| Formula | Space group | Case | measured | Theory | Remark | Result |
|---|---|---|---|---|---|---|
| TaRhCu2 | I-4m2 | neutral Ta vacancy, 36-atom cell, from the pure elements | - | SevenNet-0 (machine-learned potential) | doubtful: it relaxed to a cell whose proportions differ from the given one's by over 8% | formation enthalpy 1.31 eV |
| In2S3 | P21/m | - | In2S3 (β, I41/amd): smallest direct gap = 2.0 eV (300 K, optical) | DFT-HSE06 | - | computed lowest direct bandgap 2.229 eV |
| LuAP perovskite | - | (001) face, d_slab = 5.1 Å | - | DFT-HSE06 | - | IP 6.81 eV |
| Na2LiIrCl6 | R3 | neutral Cl vacancy (site 1 of 2), supercell of 40 atoms | - | HSEsol | - | computed widest band gap in the vicinity of the Fermi level 2.713 eV; computed HOMO-LUMO energy gap ΔE_HL 2.713 eV; total spin magnetic moment of the cell 1 μB; maximum local spin moment 0.703 μB |
| ordered RbCuMnTe1.5S0.5 | C2 | - | - | PET-OMat-S (machine-learned potential) | not the ground state | arithmetic mean of the Voigt and Reuss shear moduli 10.32 GPa; Young's modulus (Voigt–Reuss–Hill average) 26.86 GPa; ω_max(Γ) of the simulation cell 260.7 cm⁻¹; ΔH_mix relative to RbCuMnTe2 (I-4m2) and RbCuMnS2 (I-4m2) 10.92 meV per atom; Hill-averaged Poisson ratio 0.301; speed of sound (longitudinal, polycrystalline) 2.735 km s⁻¹ |
| Ge5Te6 | C2/m | neutral Te vacancy (site 2 of 3), in the germanium-rich limit, using a cell of 33 atoms | - | DFT (LDA) | doubtful: it includes the strain energy of another functional's geometry | formation enthalpy 0.67 eV |
| Ga4NPAs2 | I-42m | Pb-on-Ga substitution, 1 out of 16 | - | DFT-r2SCAN | - | unit cell dimension a 5.386 angstrom; c lattice constant 10.64 angstrom; mean distance between the dopant and the closest atom 2.378 angstrom; ΔV/V (per-atom volumes) 2.997 % |
| YRh2Sn | P63/mmc | (10-10) face, d_slab = 11.5 Å | - | N12 | - | computed bandgap 0.00 eV |
| Hf8W4Al11Sn | C2/m | - | - | DFT-HSE06 | - | DOS near E_F (about ±0.4 eV) 0.422 states/eV per atom |
| CdSn3Zn2O6 | Cm | - | - | LMBJ | - | computed widest band gap in the vicinity of the Fermi level 2.745 eV; computed HOMO-LUMO energy gap ΔE_HL 2.745 eV |
| Ca3Pd9B2Ge | P-3m1 | Ga substituting for B, 1 in 4 | - | DFT-r2SCAN | - | DOS near E_F (about ±0.4 eV) 0.314 states/eV per atom |
| Ni5Cu | P-6m2 | - | - | DFT-PBEsol | - | V/N 10.5 Å³/atom |